RPBE run on ruthenium (P6_3/mmc, no. 194), ordered alloy formed by replacing 1 out of every 16 Ru atoms with Cu, neutral Ru15Cu cell of symmetry P-6m2, in tension along [0001], other stresses relaxed finished: true tensile stress (at 1% tensile strain) = 4.53 GPa, true tensile stress (at 2.5% tensile strain) = 10.8 GPa, true tensile stress (at 5% tensile strain) = 19.9 GPa, true tensile stress (at 7.5% tensile strain) = 26.4 GPa, true tensile stress (at 10% tensile strain) = 29.3 GPa, true tensile stress (at 12.5% tensile strain) = 29.5 GPa